[PBE+D3(BJ)] ordered SnS1.5Se0.5 (space group No. 156), neutral S antisite on the Se site (site 1 of 2), 36-site supercell, all Δμ = 0 relative to the elemental phases: formation energy = -0.3 eV
[SevenNet-l3i5 (machine-learned potential)] Mg2CdZn3Se6 (space group No. 156), neutral vacancy on the Mg sublattice (site 1 of 2), 36-site supercell, all Δμ = 0 relative to the elemental phases: formation energy = 4.5 eV
[DFT-r2SCAN] copper chromium disulfide (space group No. 160), neutral Cu antisite on the Cr site, 28-site supercell, all Δμ = 0 relative to the elemental phases (remark: doubtful: it includes the strain energy of another functional's geometry): formation energy = 2.4 eV
[PBE+D3(BJ)] ZrMoS3Te (space group No. 156), neutral Zr antisite on the Mo site, 24-site supercell, all Δμ = 0 relative to the elemental phases: formation energy = -1.6 eV
[DFT-PBE] dipalladium silicide (space group No. 157), neutral interstitial H atom, 27-atom cell, Pd-rich growth conditions: formation energy = 0.7 eV
[PET-OMat-S (machine-learned potential)] tantalum disilicide (space group No. 151), neutral vacancy on the Ta sublattice, 27-atom cell, Si-rich growth conditions: formation energy = 2.3 eV
[DFT-PBE] GaSb (space group I-4m2), neutral Sb-on-Ga antisite, 32-atom cell, Ga-rich: formation energy = 0.2 eV
[DFT-PBE] ordered W0.5Mo0.5O3 (space group No. 99), neutral Mo antisite on the W site, 32-site supercell, all Δμ = 0 relative to the elemental phases (remark: doubtful: it includes the strain energy of another functional's geometry): formation energy = 0.8 eV
[DFT-r2SCAN] ordered Sn0.5Si0.5O2 (space group No. 65), neutral vacancy on the O sublattice (next to 1 Si and 2 Sn), biaxially strained by +2% in the (001) plane (tetragonal {001}), cell of 24 atoms, relative to the elemental phases (remark: doubtful: it includes the strain energy of another functional's geometry): formation energy = 4.0 eV
[DFT-PBEsol] zirconium diphosphide (space group No. 62), neutral Zr interstitial, 24-atom cell, P-rich growth conditions: formation energy = 8.1 eV
[PET-OMat-S (machine-learned potential)] zirconium mononitride (space group No. 63), neutral vacancy on the N sublattice, biaxially strained by +2.25% in the (10-10) plane, supercell of 32 atoms, zirconium-rich: formation energy = 0.0 eV
[DFT-PBEsol] Ga2AlP3 (space group P3m1), neutral Ga vacancy (site 1 of 2), 24-atom cell, from the pure elements (remark: doubtful: it includes the strain energy of another functional's geometry): formation energy = 4.3 eV
[DFT (LDA)] PbSnSSe (space group No. 160), neutral vacancy on the Se sublattice, 28-site supercell, all Δμ = 0 relative to the elemental phases (remark: doubtful: it includes the strain energy of another functional's geometry): formation energy = 2.3 eV
[rev-vdW-DF2] NbWSe2Te2 (space group P3m1), neutral W vacancy, 24-atom cell, from the pure elements: formation energy = 2.8 eV
[DFT-r2SCAN] ordered Mg0.5Hg0.5S (space group No. 115), neutral vacancy on the S sublattice, 32-site supercell, all Δμ = 0 relative to the elemental phases: formation energy = 2.4 eV
[DFT-r2SCAN] Ba2SrSi6 (space group No. 2), neutral vacancy on the Sr sublattice, 36-site supercell, all Δμ = 0 relative to the elemental phases: formation energy = 2.6 eV